Computed values

Q: What does DFT (PBEsol) give for hexagonal La2O3 (P-3m1) (-1.6% biaxial strain in the (0001) plane)?
A: The E$_{strained}$ − E$_{unstrained}$ is 6.484 meV atom⁻¹ and the average in-plane stress (tensile positive) is -4.028 GPa.

Q: What does Stillinger-Weber (force field) give for HgCdS$_2$ (R3m, no. 160)?
A: The volume per atom is 25 Å³/atom.